{"compound": "Ca6GeO8", "space_group": "Fm-3m", "method": "DFT (PBEsol)", "E_f [eV/atom]": -2.81}
{"compound": "tetragonal Sn3MgSr", "space_group": "I-4m2, No. 119", "method": "DFT-LDA", "volume [Å³/atom]": 27.9}
{"compound": "BaPt2Cu4", "space_group": "I4/mmm", "method": "vdW-DF-cx", "E_f [eV/atom]": -0.19}
{"compound": "GaAg3", "space_group": "P-6m2", "method": "DFT-LDA", "remark": "doubtful", "Fermi-surface average of vF [10⁵ m/s]": 11.14}
{"compound": "trigonal Al5InAsSb5", "space_group": "P3m1, No. 156", "method": "rev-vdW-DF2", "CBM effective mass [m_e]": 0.07}
{"compound": "tetragonal In2LiPS2", "space_group": "I-4m2, No. 119", "method": "LAK", "direction-averaged hole mass mh (harmonic mean) [m_e]": 0.489}
{"compound": "orthorhombic Al2ZnNiEu", "space_group": "Fmm2, No. 42", "method": "PBEsol+U", "magnetic moment per atom [μB/atom]": 1.42}
{"compound": "cubic AlGaTi2", "space_group": "Fm-3m, No. 225", "method": "DFT (PBEsol)", "lowest optical-branch frequency at the BZ center (negative for an imaginary mode) [cm^-1]": 187.9}